crystal & system & method & Bader charge of one O atom 2.6 Å from the defect center [e] & average partial charge from Bader analysis of 2 hafnium atoms 3.2 Å away from the defect center [e] & average partial charge from Bader analysis of 2 hafnium atoms 3.5 Å away from the defect center [e] & average partial charge from Bader analysis of 2 oxygen atoms 3.5 Å away from the defect center [e] & average partial charge from Bader analysis of 2 oxygen atoms 3.6 Å away from the defect center [e] & Bader charge of one Hf atom 3.6 Å from the defect center [e] \\
\hline
monoclinic HfO2 & Li substituting for Hf (Li(Hf)), charge state -1 & r²SCAN & -1.32 & 2.64 & 2.65 & -1.30 & -1.29 & 2.62 \\